defect chalcopyrite HgIn2Se4, under biaxial strain of +0.75% in the (001) plane by PBE (remark: without LO-TO splitting) => highest optical phonon frequency at Γ 199 cm-1